DFT results

Mo (Im-3m), Nb diffusing by the vacancy mechanism, replacing molybdenum, with a molybdenum-site vacancy as its partner; r2SCAN (remark: not checked against measurements); barrier to long-range 3D migration: 1.36 eV; highest transition-state energy among the impurity hops, referenced to the ground-state impurity–vacancy complex: 1.15 eV; E_b(solute–vacancy), with E_b > 0 for attraction: -0.02 eV
N at the Σ9 (114)[1-10] symmetric tilt grain boundary in fcc Ir, one solute atom per 1.25 nm²; RPBE (remark: only its sign in r2SCAN was checked against measurements; the parted cell's thin grains changed as it relaxed); Δ(2γ_int) per solute atom in the Rice-Wang model, solute at its most stable site on either fracture surface (negative = embrittling): -1.93 eV